DFT results

| compound | symmetry | system | method | result |
|---|---|---|---|---|
| Pt2CuAl5 | Pm | biaxially strained by -1.5% in the (010) plane | PBEsol | electronic density of states near the Fermi level (within about 0.2 eV) 0.271 states/eV per atom; ΔE vs. the undeformed cell 2.725 meV/atom; mean in-plane stress (negative in compression) -2.007 GPa |
| AlBN2 | P3m1 | - | rev-vdW-DF2 | formation energy per atom -0.64 eV per atom |